First-principles data

compound  case  method  remark  stable charge state q for E$_F$ anywhere in the Si$_{0.25}$Ge$_{0.75}$ band gap [e]
a regular Si-Si bond near the interface of SiO2 on relaxed Si0.25Ge0.75(001)  0.7 Å into the Si0.25Ge0.75 from interface 2, at a site bonded to 2 Ge + 1 O + 1 Si  HSE06  one site in one model; shallow levels aren't counted  0.00